We ran BEEF-vdW, on RPBE's structures on the (001) surface of Ti2CN [P4/nmm] (slab: large) and found that its adsorption energy of H by BEEF-vdW is 0.61 eV. We ran BEEF-vdW, on RPBE's structures on a (100)-oriented surface of cubic Ti7WN8 (titanium tungsten nitride) [Fm-3m] and found that its adsorption energy of H by BEEF-vdW is -0.58 eV, its adsorption energy of N by BEEF-vdW is -0.42 eV and its adsorption energy of H less that of N by BEEF-vdW is -0.16 eV.